When a surface Al atom (bonded to 6 Ni and 2 Al, and to F of the adsorbate; 0.2 Å above the adsorbate-free surface's top heavy atom) beside reacted CF3 (split into CF2 (on Ni) and F (on Al)) on pristine NiAl(110) (surface coverage 1.08 nm⁻²) is calculated with PBEsol ΔSCF on r2SCAN+rVV10 geometries (remark: its lab check passed, but had no case like this; other products may be lower), the core-level Al 2p3/2 binding-energy shift (relative to the substrate's own line) is 0.34 eV.
When an Al atom (in C4H10AlO; bonded to O and C, and to 2 Ru of the surface) of reacted AlMe2(OiPr) (split into C4H10AlO (on Al and Ru) and CH3 (on Ru)) on pristine RuAl(110) (surface coverage 1.00 nm⁻²) is calculated with RPBE ΔSCF on r2SCAN+rVV10 geometries (remark: not checked against measurements; other products may be lower), the core-level Al 2p3/2 binding-energy shift (relative to Al bonded to O and 2 C in gaseous AlMe2(OiPr), after adding the adsorbate-free surface's work function) is -2.30 eV.
When a surface Al atom (bonded to 4 O and F, and to F of the adsorbate; 1.8 Å below the adsorbate-free surface's top heavy atom) beside intact adsorbed NF3 on F-terminated amorphous Al2O3 (7.2 F nm⁻²) (surface coverage 0.90 nm⁻²) is calculated with PBEsol ΔSCF on r2SCAN+rVV10 geometries (remark: its lab check passed, but had no case like this; one small patch, and a learned potential made the glass; the surface is metastable, as it has a lower form; partly dissociated, with a bond stretched by over 18%; at best metastable, as a reacted form is lower), the core-level Al 2p3/2 binding-energy shift (relative to the substrate's own line) is 0.81 eV.
We ran HSE06 ΔSCF on r2SCAN+rVV10 geometries on an Al atom (in AlCl2; bonded to 2 Cl, and to 2 O of the surface) of the adsorbed product of the step O-H* + AlCl3 → O-AlCl2* + HCl on amorphous SiO2 with 4.1 OH per nm² (coverage 0.69 per nm²) (remark: not checked against measurements; one small patch, and a learned potential made the glass; the surface is metastable, as it has a lower form; the product may have lower forms) and found that its core-level Al 2p3/2 binding-energy shift (relative to Al bonded to 3 Cl in gaseous AlCl3) is -1.84 eV.